amorphous phase of In-Ga-Zn-O with 2:1:1 cation stoichiometry, metal with a share of the trapped electrons at an O vacancy (charge 0) by r2SCAN (remark: such values missed their lab check, which had only other elements; a learned potential made the glass; some sites may ionize in a larger cell; some sites include a lasting rearrangement of the glass) → mean abs(C_Q) of ¹¹⁵In bonded to 5 O (10 sites) 220 MHz
amorphous InGaZnO4 cooled from the melt at 3 K/ps, metal with a share of the trapped electrons at an O vacancy holding one H (charge -1; with two electrons trapped on metals) by LAK on r²SCAN geometries (remark: such values missed their lab check, which had only other elements; a learned potential made the glass; some sites may ionize in a larger cell; some sites include a lasting rearrangement of the glass; most sites are probably less stable than at charge +1) → mean abs(C_Q) of ¹¹⁵In bonded to 5 O (6 sites) 205 MHz
amorphous In-Zn-O with In:Zn = 1:1, metal with a share of the trapped electrons at interstitial H (charge -1; with two electrons trapped on metals) by HSE06 on r²SCAN geometries (remark: such values missed their lab check, which had only other elements; a learned potential made the glass; most sites may ionize in a larger cell; some sites aren't minima in HSE06; most sites include a lasting rearrangement of the glass; most sites are probably less stable than at charge +1) → ¹¹⁵In C_Q magnitude (mean of 38 In sites) 279 MHz, lower end of the range of ¹¹⁵In C_Q magnitudes at 38 indium sites 110 MHz, magnitude of the ¹¹⁵In NQCC C_Q, highest of 38 In-occupied sites 457 MHz, variability (1 SD) in the magnitude of the ¹¹⁵In QCC (C_Q) across 38 In-occupied sites 89 MHz, mean abs(C_Q) of ¹¹⁵In bonded to 3 O (12 sites) 324 MHz, mean abs(C_Q) of ¹¹⁵In bonded to 4 O (19 sites) 260 MHz
amorphous In-Ga-Zn oxide (In:Ga:Zn = 2:1:3), metal atom (of those within 4 Å) whose 1s level changes most at an O vacancy (charge +2) by LAK on r²SCAN geometries (remark: such values missed their lab check, which had only other elements; a learned potential made the glass; some sites include a lasting rearrangement of the glass) → ¹¹⁵In C_Q magnitude (mean of 13 In sites) 308 MHz, lower end of the range of ¹¹⁵In C_Q magnitudes at 13 indium sites 118 MHz, magnitude of the ¹¹⁵In NQCC C_Q, highest of 13 In-occupied sites 625 MHz, variability (1 SD) in the magnitude of the ¹¹⁵In QCC (C_Q) across 13 In-occupied sites 136 MHz, mean abs(C_Q) of ¹¹⁵In bonded to 4 O (3 sites) 332 MHz, mean abs(C_Q) of ¹¹⁵In bonded to 5 O (8 sites) 284 MHz